Relaxed structures from a DFT study of C on B's site next to C on B's site in BN (F-43m)

They can include metastable forms and reference structures, such as a clean host or a free molecule. Learned potentials proposed many of the starting structures, and made any amorphous part.

A periodic cell (B126C2N128, charge +2), relaxed in HSE06:
256
Lattice="-7.1926 7.1926 7.1926 7.1926 -7.1926 7.1926 7.1926 7.1926 -7.1926" pbc="T T T"
B 7.188 5.401 -5.394
B 5.396 7.193 -5.387
N 8.087 4.5 -4.501
N 6.292 6.296 -4.497
N 4.497 8.09 -4.498
B 3.593 3.593 -3.592
B 7.189 3.599 -3.6
B 5.392 5.395 -3.594
B 3.595 7.192 -3.596
N 4.495 2.698 -2.696
N 2.694 4.493 -2.695
N 6.293 4.496 -2.698
N 4.493 6.294 -2.697
B 3.601 1.802 -1.794
B 1.8 3.599 -1.79
B 5.395 3.597 -1.8
B 8.994 3.594 -1.806
B 3.595 5.396 -1.799
B 7.193 5.393 -1.801
B 5.392 7.193 -1.8
B 3.593 8.995 -1.803
N 0.903 0.905 -0.893
N 4.497 0.904 -0.895
N 2.701 2.703 -0.892
N 6.296 2.697 -0.9
N 9.904 2.682 -0.907
N 0.903 4.498 -0.893
N 4.497 4.498 -0.897
N 8.096 4.49 -0.901
N 2.696 6.297 -0.899
N 6.292 6.292 -0.898
N 4.491 8.094 -0.9
N 2.689 9.897 -0.905
B 0.013 0.029 0.013
B 3.601 0.005 0.004
B 1.81 1.81 0.011
B 5.401 1.8 0.001
B 8.997 1.79 -0.009
B 0.009 3.607 0.009
B 3.603 3.604 0.005
B 7.201 3.588 -0.01
B 1.801 5.403 0.003
B 5.396 5.395 -0.008
B 8.993 5.387 -0.003
B 3.589 7.201 -0.009
B 7.188 7.187 0
B 1.79 8.999 -0.008
B 5.387 8.991 -0.001
N 4.495 -0.897 0.899
N -0.895 0.902 0.899
N 2.701 0.907 0.904
N 6.296 0.899 0.898
N 9.904 0.891 0.883
N 0.907 2.705 0.906
N 4.501 2.713 0.914
N 8.099 2.69 0.892
N 11.694 2.683 0.884
N -0.896 4.497 0.9
N 2.712 4.504 0.915
N 6.298 4.493 0.899
N 9.894 4.488 0.894
N 0.9 6.298 0.901
N 4.494 6.298 0.901
N 8.082 6.287 0.909
N 2.692 8.098 0.895
N 6.287 8.08 0.911
N 0.891 9.899 0.891
N 4.49 9.892 0.897
N 2.689 11.694 0.892
N 0.889 13.493 0.889
B 3.593 -1.793 1.795
B 7.189 -1.802 1.801
B 10.781 -1.806 1.807
B 1.8 0.008 1.801
B 5.395 -0.001 1.798
B 8.994 -0.008 1.795
B 0.009 1.808 1.808
B 3.603 1.803 1.806
B 7.201 1.789 1.789
B 10.796 1.791 1.794
B -1.792 3.595 1.797
B 1.804 3.606 1.807
B 5.422 3.592 1.793
B 9.003 3.586 1.787
B 0 5.399 1.8
B 3.594 5.422 1.796
B 7.205 5.367 1.785
B 1.789 7.205 1.792
B 5.371 7.2 1.787
B -0.007 8.997 1.793
B 3.583 9.005 1.785
B 1.79 10.797 1.791
N 4.491 -2.696 2.695
N 8.087 -2.702 2.702
N 11.684 -2.698 2.698
N 2.694 -0.896 2.695
N 6.293 -0.9 2.697
N 9.889 -0.902 2.697
N 0.903 0.905 2.7
N 4.497 0.902 2.699
N 8.096 0.897 2.691
N -0.896 2.699 2.698
N 2.712 2.714 2.706
N 6.298 2.698 2.694
N 9.894 2.693 2.69
N 0.903 4.501 2.702
N 4.535 4.545 2.747
N 8.096 4.49 2.691
N -0.899 6.295 2.697
N 2.705 6.301 2.704
N 6.263 6.258 2.734
N -2.699 8.091 2.698
N 0.896 8.096 2.693
N 4.489 8.095 2.695
N -0.902 9.894 2.693
N 2.692 9.895 2.691
B 3.589 -3.587 3.588
B 7.188 -3.596 3.602
B 1.795 -1.795 3.594
B 5.392 -1.796 3.596
B 8.987 -1.8 3.599
B 0.001 0.003 3.6
B 3.595 0 3.597
B 7.193 -0.003 3.594
B -1.797 1.799 3.598
B 1.801 1.802 3.605
B 5.396 1.791 3.596
B 8.993 1.796 3.588
B -3.592 3.593 3.592
B 0 3.599 3.601
B 3.594 3.594 3.624
B 7.205 3.584 3.568
B -1.797 5.394 3.596
B 1.791 5.399 3.6
C 5.417 5.395 3.597
B -3.593 7.192 3.597
B -0.005 7.195 3.594
B 3.58 7.221 3.569
B 7.204 7.177 3.612
B -1.8 8.992 3.596
B 1.789 8.998 3.585
B 5.371 9.003 3.59
N 2.696 -2.697 4.492
N 6.292 -2.698 4.498
N 0.898 -0.899 4.495
N 4.493 -0.899 4.495
N 8.09 -0.899 4.495
N -0.9 0.9 4.496
N 2.696 0.9 4.499
N 6.292 0.901 4.493
N 9.886 0.902 4.493
N -2.698 2.697 4.494
N 0.9 2.699 4.5
N 4.494 2.699 4.5
N 8.082 2.708 4.489
N -0.899 4.495 4.497
N 2.705 4.503 4.502
N 6.263 4.533 4.46
N -2.697 6.294 4.495
N 0.9 6.294 4.495
N 4.557 6.294 4.496
N -4.496 8.092 4.499
N -0.899 8.093 4.494
N 2.704 8.085 4.489
N 6.263 8.055 4.531
N 0.9 9.889 4.491
N 4.494 9.889 4.491
B 7.205 -5.381 5.423
B 5.396 -3.588 5.395
B 3.595 -1.797 5.393
B 7.193 -1.794 5.397
B 1.795 -0.002 5.397
B 5.392 -0.001 5.395
B 8.987 0.003 5.392
B -0.003 1.796 5.398
B 3.589 1.79 5.403
B 7.188 1.798 5.389
B -1.8 3.596 5.395
B 1.789 3.59 5.406
B 5.371 3.585 5.401
B 8.989 3.601 5.385
B -3.593 5.396 5.393
B -0.005 5.393 5.397
B 3.58 5.367 5.422
B 7.204 5.411 5.378
B -5.38 7.199 5.401
B -1.797 7.194 5.395
B 1.791 7.189 5.391
C 5.417 7.193 5.394
B 0 8.989 5.39
B 3.594 8.994 5.367
N 4.535 8.043 6.244
N 6.298 -4.495 6.296
N 4.497 -2.699 6.291
N 2.694 -0.901 6.296
N 6.293 -0.898 6.294
N 0.894 0.895 6.299
N 4.491 0.899 6.295
N 8.087 0.905 6.289
N -0.902 2.694 6.298
N 2.692 2.694 6.3
N 6.287 2.71 6.281
N -2.699 4.497 6.293
N 0.896 4.492 6.297
N 4.489 4.493 6.296
N 8.07 4.511 6.279
N -4.496 6.298 6.293
N -0.899 6.293 6.294
N 2.704 6.287 6.286
N 6.263 6.33 6.257
N 0.903 8.087 6.289
B 5.422 -5.389 7.197
B 3.603 -3.6 7.185
B 5.395 -1.796 7.193
B 3.592 -0.004 7.196
B 7.189 0.004 7.19
B 1.79 1.791 7.2
B 5.387 1.797 7.193
B -3.602 3.603 7.187
B -0.007 3.591 7.198
B 3.583 3.583 7.206
B 7.184 3.602 7.187
B -5.397 5.404 7.188
B -1.8 5.394 7.193
B 1.789 5.383 7.199
B 5.371 5.388 7.204
B 0 7.189 7.191
B 3.594 7.166 7.195
N 4.495 -0.9 8.091
N 2.689 0.894 8.099
N 6.29 0.904 8.088
N 0.891 2.689 8.1
N 4.49 2.696 8.093
N -0.902 4.492 8.096
N 2.692 4.49 8.096
N 6.287 4.508 8.08
N 0.9 6.29 8.09
N 4.494 6.29 8.09
B 3.601 -1.802 8.987
B 1.796 -0.009 8.995
B 5.392 0.001 8.99
B -0.009 1.793 8.996
B 3.591 1.793 8.997
B -1.806 3.598 8.991
B 1.79 3.589 8.999
B 5.387 3.597 8.992
N 4.497 -2.701 9.885
N 2.697 -0.903 9.89
N 0.878 0.885 9.905
N -0.905 2.686 9.902
N 2.689 2.691 9.895
B 1.812 -1.804 10.783
B 1.796 1.794 10.798
N 2.697 -2.697 11.684
N 0.901 -0.899 11.688
N 0.889 2.688 11.695

A periodic cell (B126C2N128, charge +1, net moment 1 μB), relaxed in HSE06:
256
Lattice="-7.1926 7.1926 7.1926 7.1926 -7.1926 7.1926 7.1926 7.1926 -7.1926" pbc="T T T"
B 7.193 5.399 -5.391
B 5.398 7.197 -5.385
N 8.09 4.497 -4.497
N 6.294 6.295 -4.493
N 4.495 8.093 -4.494
B 3.595 3.596 -3.595
B 5.394 5.395 -3.595
N 4.496 2.698 -2.697
N 2.699 4.499 -2.697
N 6.295 4.494 -2.698
N 4.494 6.295 -2.697
N 8.091 6.293 -2.695
N 6.29 8.091 -2.695
B 3.6 1.801 -1.796
B 1.807 3.607 -1.794
B 5.397 3.596 -1.8
B 8.997 3.591 -1.802
B 3.597 5.398 -1.799
B 7.194 5.392 -1.799
B 5.392 7.194 -1.799
B 3.591 8.996 -1.8
N 0.915 0.913 -0.886
N 4.497 0.9 -0.898
N 11.749 0.911 -0.888
N 2.704 2.703 -0.896
N 6.297 2.695 -0.902
N 9.905 2.684 -0.903
N 0.903 4.502 -0.896
N 4.497 4.497 -0.9
N 8.096 4.49 -0.9
N 2.696 6.298 -0.901
N 6.292 6.292 -0.898
N 4.491 8.094 -0.899
N 2.688 9.899 -0.903
B 0.032 0.026 0.036
B 3.6 0.002 0.003
B 1.812 1.809 0.01
B 5.4 1.795 -0.003
B 8.999 1.791 -0.008
B 0.008 3.612 0.01
B 3.601 3.599 -0.002
B 7.199 3.589 -0.008
B 1.797 5.402 -0.002
B 5.394 5.394 -0.006
B 8.988 5.39 0.002
B 3.589 7.199 -0.006
B 7.187 7.189 0.003
B 1.792 8.997 -0.005
B 5.388 8.99 0.002
N 0.907 -0.892 0.909
N 4.496 -0.899 0.9
N 11.69 -0.897 0.898
N -0.888 0.912 0.917
N 2.704 0.903 0.904
N 6.297 0.897 0.896
N 9.905 0.896 0.886
N 0.905 2.704 0.906
N 4.499 2.698 0.9
N 8.098 2.692 0.894
N -0.9 4.502 0.903
N 2.702 4.495 0.9
N 6.295 4.49 0.896
N 9.889 4.494 0.899
N 0.891 6.298 0.891
N 4.49 6.294 0.897
N 8.077 6.29 0.912
N 2.692 8.096 0.894
N 6.287 8.081 0.91
N 0.892 9.898 0.893
N 4.492 9.889 0.901
N 2.691 11.691 0.895
B 3.595 -1.796 1.798
B 10.786 -1.8 1.801
B 1.807 0.005 1.808
B 5.397 -0.001 1.797
B 8.997 -0.004 1.792
B 0.008 1.808 1.813
B 3.601 1.797 1.8
B 7.199 1.791 1.791
B 10.793 1.798 1.799
B -1.796 3.606 1.807
B 1.798 3.6 1.801
B 5.41 3.58 1.782
B 8.995 3.591 1.792
B -0.004 5.399 1.798
B 3.582 5.405 1.782
B 7.189 5.374 1.796
B 1.785 7.194 1.785
B 5.37 7.194 1.796
B -0.003 8.995 1.795
B 3.59 8.992 1.796
B 1.794 10.792 1.795
N 4.494 -2.698 2.698
N 8.09 -2.698 2.698
N 11.687 -2.696 2.696
N 2.699 -0.898 2.701
N 6.295 -0.899 2.696
N 9.891 -0.899 2.696
N 0.903 0.902 2.704
N 4.497 0.899 2.698
N 8.096 0.899 2.692
N -0.9 2.701 2.703
N 2.702 2.699 2.696
N 6.295 2.694 2.692
N 9.889 2.698 2.695
N -2.699 4.5 2.701
N 0.893 4.494 2.695
N 4.523 4.493 2.694
N 8.088 4.494 2.696
N -0.9 6.297 2.698
N 2.674 6.289 2.669
N 6.244 6.257 2.735
N -2.699 8.093 2.698
N 0.898 8.093 2.694
N 4.493 8.084 2.7
N -0.9 9.894 2.694
N 2.697 9.89 2.696
B 3.594 -3.594 3.594
B 7.193 -3.593 3.601
B 1.798 -1.798 3.597
B 5.394 -1.796 3.596
B 8.99 -1.797 3.596
B 0 0.001 3.601
B 3.597 -0.001 3.6
B 7.194 -0.001 3.594
B 10.787 0.002 3.597
B -1.799 1.8 3.6
B 1.797 1.797 3.603
B 5.394 1.792 3.595
B 8.988 1.801 3.591
B -3.597 3.598 3.597
B -0.004 3.596 3.601
B 3.582 3.581 3.606
B 7.189 3.594 3.575
B -1.798 5.398 3.599
B 1.786 5.387 3.589
C 5.343 5.381 3.582
B -3.596 7.194 3.598
B 0 7.194 3.595
B 3.595 7.152 3.568
B 7.18 7.182 3.627
B -1.798 8.992 3.595
B 1.805 8.983 3.592
B 5.378 8.99 3.605
B 0.002 10.788 3.595
N 4.434 6.148 4.35
N 4.498 -4.496 4.497
N 8.1 -4.485 4.502
N 2.698 -2.699 4.495
N 6.294 -2.695 4.497
N 4.494 -0.899 4.497
N 8.091 -0.897 4.494
N 2.696 0.898 4.499
N 6.292 0.901 4.493
N 9.885 0.905 4.494
N -2.7 2.7 4.496
N 0.891 2.69 4.499
N 4.49 2.695 4.495
N 8.077 2.711 4.491
N -0.9 4.496 4.498
N 2.674 4.468 4.49
N 6.244 4.533 4.459
N -2.698 6.296 4.497
N 0.901 6.291 4.493
N 8.085 6.298 4.5
N -4.496 8.093 4.498
N -0.898 8.092 4.494
N 2.72 8.07 4.492
N 0.906 9.884 4.493
B 7.224 -5.358 5.42
B 5.398 -3.587 5.399
B 3.594 -1.797 5.396
B 7.193 -1.793 5.395
B 1.795 -0.002 5.399
B 5.392 0 5.395
B 8.987 0.005 5.392
B -0.006 1.794 5.398
B 3.589 1.793 5.401
B 7.187 1.802 5.39
B -1.8 3.597 5.397
B 1.785 3.584 5.396
B 5.37 3.595 5.396
B 8.982 3.606 5.389
B -3.596 5.397 5.395
B 0 5.394 5.395
B 3.595 5.366 5.354
B 7.18 5.426 5.383
B -5.385 7.202 5.403
B -1.796 7.193 5.395
B 1.807 7.186 5.388
B 0.005 8.987 5.391
B 3.608 8.984 5.379
C 5.574 7.38 5.581
N 6.304 -4.477 6.306
N 4.495 -2.696 6.295
N 2.692 -0.9 6.299
N 6.29 -0.896 6.292
N 0.894 0.895 6.3
N 4.491 0.899 6.296
N 8.086 0.906 6.289
N -0.902 2.694 6.298
N 2.692 2.693 6.298
N 6.287 2.709 6.282
N -2.699 4.497 6.294
N 0.898 4.492 6.295
N 4.493 4.499 6.285
N 8.066 4.514 6.281
N -4.496 6.297 6.295
N -0.898 6.293 6.294
N 2.72 6.29 6.271
N 6.3 6.358 6.304
N 0.907 8.087 6.288
B 5.417 -5.36 7.227
B 3.601 -3.595 7.192
B 5.393 -1.794 7.194
B 3.591 -0.001 7.198
B 7.187 0.004 7.188
B 1.792 1.794 7.199
B 5.388 1.801 7.192
B -3.601 3.6 7.191
B -0.003 3.594 7.197
B 3.59 3.594 7.194
B 7.183 3.605 7.188
B -5.397 5.403 7.192
B -1.798 5.394 7.194
B 1.805 5.39 7.185
B 5.378 5.403 7.192
B 0.005 7.19 7.188
B 3.608 7.177 7.186
N 4.5 -4.485 8.102
N 4.492 -0.898 8.094
N 2.688 0.896 8.1
N 6.29 0.904 8.088
N 0.892 2.692 8.099
N 4.492 2.699 8.091
N -0.9 4.492 8.095
N 2.697 4.494 8.091
N 6.29 4.51 8.081
N 0.906 6.292 8.086
B 3.596 -1.797 8.992
B 1.789 -0.005 9
B 5.393 0.003 8.991
B -0.01 1.794 8.999
B 3.592 1.797 8.994
B -1.802 3.595 8.994
B 1.794 3.594 8.993
B 5.39 3.6 8.989
B 0.002 5.393 8.989
N 2.692 -0.899 9.894
N 0.873 0.887 9.908
N -0.903 2.687 9.904
N 2.691 2.694 9.892
B 1.8 -1.799 10.788
B 1.796 1.798 10.797
N 2.692 -2.693 11.688
N -0.892 0.91 11.752

A periodic cell (B126C2N128), relaxed in HSE06:
256
Lattice="-7.1926 7.1926 7.1926 7.1926 -7.1926 7.1926 7.1926 7.1926 -7.1926" pbc="T T T"
N 6.292 8.091 -6.292
B 7.234 5.385 -5.385
B 5.399 7.187 -5.391
N 8.158 4.567 -4.567
N 6.298 6.287 -4.493
N 4.501 8.088 -4.488
B 5.397 5.389 -3.621
B 8.979 5.383 -3.639
B 3.598 7.19 -3.598
B 7.192 7.186 -3.597
B 5.394 8.989 -3.594
C 6.859 3.234 -3.235
N 4.44 2.697 -2.697
N 8.106 2.697 -2.697
N 6.26 4.446 -2.673
N 9.889 4.492 -2.702
N 4.501 6.281 -2.697
N 8.087 6.285 -2.703
N 2.697 8.089 -2.697
N 6.292 8.09 -2.696
N 4.493 9.89 -2.697
C 6.859 2.16 -2.16
B 3.565 1.793 -1.793
B 10.79 1.797 -1.798
B 5.285 3.633 -1.761
B 9.017 3.614 -1.78
B 3.573 5.407 -1.799
B 7.209 5.388 -1.805
B 5.395 7.19 -1.802
B 3.593 8.991 -1.799
B 1.796 10.79 -1.796
N 4.491 0.901 -0.901
N 11.688 0.897 -0.897
N 2.682 2.698 -0.894
N 6.26 2.721 -0.949
N 9.889 2.693 -0.902
N 4.451 4.512 -0.882
N 8.096 4.49 -0.904
N 2.687 6.3 -0.899
N 6.291 6.278 -0.909
N 0.895 8.096 -0.896
N 4.494 8.088 -0.901
N 2.696 9.89 -0.899
N 0.898 11.687 -0.897
N 8.158 0.827 -0.828
B 0.001 0.002 -0.002
B 3.592 -0.002 0.002
B 7.234 0.009 -0.009
B 10.791 -0.006 0.006
B 1.788 1.797 0.003
B 5.397 1.774 -0.005
B 8.979 1.755 -0.012
B 12.585 1.796 0.002
B 3.573 3.595 0.012
B 7.209 3.59 -0.007
B 10.788 3.591 0
B 1.791 5.396 0.002
B 5.387 5.397 0.003
B -0.001 7.198 0.003
B 3.593 7.196 -0.001
B 7.191 7.189 -0.005
B 1.795 8.998 0.005
B 5.392 8.991 -0.002
B -0.001 10.79 0.007
N 0.903 -0.878 0.878
N 4.501 -0.894 0.894
N 8.095 -0.92 0.92
N 11.693 -0.905 0.905
N 2.698 0.905 0.895
N 6.298 0.902 0.892
N 9.909 0.894 0.919
N 0.893 2.698 0.903
N 4.501 2.698 0.886
N 8.087 2.692 0.89
N -0.902 4.5 0.904
N 2.687 4.496 0.906
N 6.291 4.485 0.884
N 9.888 4.493 0.898
N 0.896 6.298 0.903
N 4.492 6.294 0.899
N 8.089 6.289 0.895
N -0.902 8.102 0.914
N 2.696 8.094 0.9
N 6.291 8.087 0.894
N 0.895 9.895 0.908
N -0.894 11.685 0.906
B 3.598 -1.792 1.792
B 7.194 -1.8 1.8
B 10.785 -1.796 1.796
B 1.802 0 1.793
B 5.399 0.003 1.792
B 8.994 -0.005 1.799
B -0.004 1.795 1.801
B 3.598 1.797 1.795
B 7.192 1.797 1.791
B 10.792 1.791 1.803
B -1.8 3.596 1.8
B 1.791 3.596 1.804
B 5.395 3.592 1.796
B 8.988 3.589 1.793
B -0.001 5.398 1.803
B 3.593 5.394 1.802
B 7.191 5.389 1.795
B 1.804 7.19 1.796
B 5.392 7.193 1.798
B 0.017 8.997 1.805
B 3.596 8.996 1.798
B -1.796 10.813 1.803
B 1.786 10.832 1.81
N 4.495 -2.696 2.696
N 8.086 -2.702 2.701
N 11.683 -2.699 2.699
N 2.717 -0.879 2.693
N 6.292 -0.897 2.696
N 9.891 -0.903 2.703
N 0.898 0.897 2.698
N 4.501 0.906 2.694
N 8.09 0.9 2.696
N -0.901 2.697 2.7
N 2.697 2.697 2.695
N 6.292 2.698 2.695
N 9.889 2.697 2.697
N -2.699 4.499 2.699
N 0.895 4.499 2.701
N 4.494 4.493 2.694
N 8.088 4.491 2.694
N -0.902 6.309 2.708
N 2.696 6.295 2.699
N 6.291 6.289 2.693
N 0.904 8.097 2.702
N 4.494 8.091 2.697
N -0.933 9.866 2.747
N 2.696 9.894 2.7
B 3.597 -3.596 3.596
B 7.187 -3.596 3.596
B 10.757 -3.591 3.591
B 5.392 -1.796 3.594
B 8.981 -1.795 3.595
B 3.6 0.004 3.589
B 7.189 0.003 3.593
B 1.796 1.796 3.596
B 5.394 1.801 3.594
B 8.989 1.797 3.594
B -0.003 3.597 3.598
B 3.593 3.596 3.597
B 7.19 3.594 3.596
B 10.786 3.596 3.597
B -1.798 5.397 3.6
B 1.795 5.399 3.604
B 5.392 5.392 3.597
B 8.983 5.389 3.596
B 0.017 7.199 3.603
B 3.596 7.193 3.602
B 7.187 7.189 3.596
B -1.908 8.954 3.559
B 1.825 8.973 3.578
B 5.393 8.991 3.596
N 4.498 -4.495 4.495
N 8.085 -4.495 4.495
N 6.291 -2.695 4.496
N 9.875 -2.693 4.496
N 4.495 -0.897 4.495
N 8.086 -0.895 4.496
N 2.696 0.899 4.495
N 6.291 0.901 4.496
N 0.898 2.697 4.495
N 4.493 2.697 4.495
N 8.09 2.697 4.495
N -4.496 4.498 4.495
N -0.9 4.497 4.494
N 2.696 4.495 4.496
N 6.291 4.493 4.495
N -2.692 6.306 4.495
N 0.895 6.302 4.501
N 4.495 6.291 4.495
N 8.086 6.29 4.495
N -0.933 8.141 4.471
N 2.696 8.095 4.5
N 6.291 8.09 4.494
B 7.187 -5.395 5.395
B 5.393 -3.596 5.395
B 8.977 -3.595 5.396
B 3.596 -1.798 5.389
B 7.187 -1.795 5.395
B 1.795 -0.005 5.387
B 5.392 0.002 5.394
B 8.983 0.006 5.394
B -0.003 1.797 5.392
B 3.593 1.799 5.394
B 7.19 1.8 5.395
B -1.799 3.598 5.392
B 1.796 3.599 5.395
B 5.394 3.594 5.396
B -3.595 5.397 5.396
B -0.001 5.401 5.395
B 3.6 5.39 5.402
B 7.189 5.391 5.398
B -1.796 7.198 5.419
B 1.786 7.204 5.437
B 5.392 7.19 5.397
N 8.086 -6.289 6.289
N 6.291 -4.495 6.296
N 4.494 -2.697 6.294
N 8.085 -2.695 6.296
N 2.696 -0.9 6.291
N 6.291 -0.894 6.298
N 0.895 0.896 6.289
N 4.494 0.901 6.297
N -0.901 2.697 6.291
N 2.697 2.697 6.296
N 6.292 2.696 6.296
N -2.692 4.499 6.287
N 0.898 4.497 6.293
N 4.501 4.488 6.297
N -4.494 6.297 6.288
N -0.894 6.3 6.291
N 2.717 6.274 6.298
N 6.292 6.292 6.294
B 7.187 -3.596 7.196
B 1.804 -1.796 7.195
B 5.392 -1.798 7.192
B 3.593 0.001 7.189
B 1.791 1.798 7.187
B 5.395 1.802 7.195
B -3.593 3.603 7.188
B -0.004 3.599 7.19
B 3.598 3.598 7.195
B -5.391 5.399 7.192
B -1.793 5.4 7.189
B 1.802 5.394 7.197
B 5.399 5.391 7.198
N 4.495 -4.496 8.094
N 4.492 -0.899 8.092
N 2.687 0.898 8.085
N -2.697 2.697 8.089
N 0.893 2.697 8.088
N 4.501 2.697 8.105
N -4.476 4.5 8.072
N -0.901 4.496 8.09
N 2.698 4.489 8.096
B 3.593 -1.802 8.991
B 1.791 -0.002 8.989
B 5.387 -0.003 8.988
B -0.005 1.798 8.987
B 3.573 1.799 8.979
B -1.8 3.599 8.988
B 1.788 3.597 8.988
N 2.687 -0.906 9.889
N 0.893 0.896 9.887
N 4.451 0.882 9.873
N -0.902 2.696 9.888
N 2.682 2.697 9.885
B 3.573 -0.012 10.79
B 1.785 1.797 10.787
N 2.682 0.894 11.687
B 1.788 -0.003 12.588
